formula	case	functional	remark	electron-impact ionization rate coefficient (Maxwellian electrons, kT = 2 eV) [m³/s]	electron-impact ionization rate coefficient (Maxwellian electrons, kT = 3 eV) [m³/s]	electron-impact ionization rate coefficient (Maxwellian electrons, kT = 5 eV) [m³/s]	electron-impact ionization rate coefficient (Maxwellian electrons, kT = 10 eV) [m³/s]
gaseous Ti(NEt2)4	name: tetrakis(diethylamido)titanium	binary-encounter-Bethe (BEB) theory on Hartree-Fock orbitals with an ωB97M-V threshold	not checked against measurements	1.9e-15	1.2e-14	7.1e-14	3.7e-13
gaseous IrI2	name: iridium diiodide	binary-encounter-Bethe (BEB) theory on G0W0 levels//ωB97X-D3(BJ)	not checked against measurements	8.9e-16	6.4e-15	3.6e-14	1.5e-13